First-principles data

Within r²SCAN+U and HSE06, O24 P6 Ti3 V2 W1 (R3, No. 146) is found to have a single-crystal elastic constant C15 of -2.0 GPa.
Within r²SCAN and r²SCAN+rVV10, Ba2 Cu1 I1 O2 (P2_1/m, No. 11) is found to have a highest polar longitudinal optical phonon frequency of 668 1/cm.
Within r²SCAN+rVV10, Hg1 Li1 O4 P1 (P-42_1m, No. 113) is found to have a cv at 298 K of 0.395 kJ/(kg K).
Pt2 Rh1 Sn1 (P4/mmm, No. 123) was studied in r2SCAN, where its electron-phonon coupling strength equals 0.40, its partial λ of the lowest three phonon branches relative to λ_tot equals 41 %, its superconducting Tc equals 0.25 K, its superconducting critical temperature Tc (anisotropic calculation) equals 0.37 K, its McMillan Tc equals 0.28 K and its Allen–Dynes Tc equals 0.28 K.
Within r²SCAN+rVV10, Cd(CH4N2S)2(SCN)2·2H2O (P-1, No. 2) is found to have a F_vib including zero-point energy at 50 K of 186 meV atom⁻¹, a F_vib including zero-point energy at 100 K of 184 meV atom⁻¹, a F_vib including zero-point energy at 200 K of 175 meV atom⁻¹, a F_vib including zero-point energy at 298 K of 160 meV atom⁻¹, a F_vib including zero-point energy at 600 K of 92 meV atom⁻¹ and a F_vib including zero-point energy at 1000 K of -41 meV atom⁻¹.
Within HSE06 + spin-orbit coupling, holes in Cu2ZnSiSeS3 (Cm) is found to have a Seebeck coefficient at 600 K and a carrier concentration of 1e+18 cm⁻³ of 676 μV K⁻¹, a Seebeck coefficient at 600 K and a carrier concentration of 1e+19 cm⁻³ of 479 μV K⁻¹, a Seebeck coefficient at 600 K and a carrier concentration of 1e+20 cm⁻³ of 294 μV K⁻¹ and a Seebeck coefficient at 600 K and a carrier concentration of 1e+21 cm⁻³ of 148 μV K⁻¹.
GeS2 (I-42d) was studied in r2SCAN, where its specific heat (300 K) equals 0.483 kJ/(kg K).
Ga2AlAsSe3 (Cm) was studied in r²SCAN+rVV10 and r²SCAN, where its max. longitudinal piezo coefficient e equals 0.23 C/m2, its piezoelectric coefficient d33 maximized over crystal orientation equals 3.2 pC/N, its max. piezo charge constant d (shear mode) equals 5.7 pC/N, its hydrostatic piezoelectric strain coefficient (magnitude) equals 2.1 pC/N, its maximum longitudinal piezoelectric voltage coefficient equals 35.1 mV m/N and its highest thickness coupling coefficient k_t² equals 0.7 %.